Crystal & Functional & Remark & Activation enthalpy at 298 K (from separated reactants, singlet path) [kJ/mol] \\
\hline
homogeneous gas-phase protolytic reaction between NbHF$_{4}$ and H$_{2}$ producing NbH$_{2}$F$_{3}$ and HF & PW6B95-D3(BJ)//ωB97X-D3(BJ) & the same calculation in ωB97M-V missed its lab check on activation energies; the saddle lies below the separated products & 148.1 \\